Simulation summary

At the PBEsol level, the (110) surface of cobalt monoboride in I41/amd (6.2 Å thin film) shows a work function of 5.4 eV. At the r²SCAN level, the (10-10) surface of AlHf2B6 in P6/mmm (4.6 Å thin film) shows a work function of 4.2 eV. According to r²SCAN, the (010) surface of Co5V in Cmmm (10.5 Å thin film) (remark: doubtful) has a work function of 4.3 eV. According to HSE12, the (10-10) surface of Zr8Sc in P6/mmm (14.9 Å thin film) has a work function of 4.4 eV. At the HSE06 level, the (110) surface of CuPdTiHf in P4mm (6.8 Å thin film) shows a work function of 4.3 eV. According to HSE06, the (10-10) surface of CoW in R-3m (5.4 Å thin film) has a work function of 4.5 eV. At the vdW-DF-C09 level, the (10-10) surface of Sn2TaTi3 in P-3m1 (16.1 Å thin film) shows a work function of 4.0 eV. At the MS1 level, a sheet of IrPt2S6 in C2/m (2 layers) shows a work function of 6.1 eV. At the mBEEF level, the (010) surface of InAg2Sr2 in C2/c (9.1 Å thin film) shows a work function of 3.0 eV. At the BLYP level, the (10-10) surface of Au2NiSc3 in P-3m1 (12.1 Å thin film) shows a work function of 3.1 eV. According to r²SCAN, Ga_{Mn} in a sheet of Mn3VTe8 (1/9 substitution) has a work function of 5.1 eV. At the HSE06 level, a thin film exposing the (101) face of Co2GdB2 (~10 Å thick, outermost Co replaced by Ir) shows a work function of 5.2 eV. At the HSE06 level, the (001) surface of RhMg2Sr in Cmcm (12.0 Å thin film) shows a work function of 3.2 eV. At the HSE06 level, a thin film exposing the (101) face of SnGaMg4 (~11 Å slab cut parallel to {111} of the cubic parent structure, with Li occupying the outermost Mg sites) shows a work function of 3.6 eV. According to HSE06, the (010) surface of TiZrN in C2/m (6.3 Å thin film) has a work function of 3.1 eV. At the vdW-DF level, the (100) surface of TiTaMo3 in Fmm2 (9.5 Å film) shows a work function of 3.2 eV. At the HSE06 level, the (001) surface of Zn4Ag in C2/m (5.5 Å thin film) (remark: doubtful) shows a work function of 3.9 eV. At the r²SCAN level, the (11-20) surface of ZnCuLa2Si2 in P-6m2 (6.2 Å thin film) shows a work function of 3.6 eV. According to HSE06, the (0001) surface of AuAl in P63/mcm (9.5 Å film) has a work function of 4.6 eV. According to HSE06, the (10-11) surface of Cu2Ir3 in R-3m (9.2 Å thin film) has a work function of 5.1 eV. At the MS-B86bl level, the (10-10) surface of Al2C in P63/mmc (13.5 Å thin film) (remark: doubtful) shows a work function of 3.2 eV. According to HISS, the (001) surface of Zr4In2N in I41/amd (13.8 Å film) has a work function of 4.0 eV. According to PBEsol, the (11-20) surface of SnAg3Mg4 in R-3m (7.1 Å thin film) has a work function of 3.9 eV. At the r²SCAN level, the (10-10) surface of GaIn2Mg3Ca3 in P-62m (13.7 Å thin film) shows a work function of 3.2 eV.